Simulation summary

When LaAg3Al2 in P6/mmm is calculated with r²SCAN (remark: has imaginary modes), the min. phonon freq. (imag. as negative) is -17 cm^-1 and the frequency of the highest phonon mode is 288 cm^-1.